{"compound": "orthorhombic Zr3Ru3Ir3AlIn2", "space_group": "Imm2", "method": "optB86b-vdW", "remark": "doubtful: it includes the strain energy of another functional's geometry", "energy of mixing from ZrRuIrAl and ZrRuIrIn in the F-43m structure [meV/atom]": 1.028}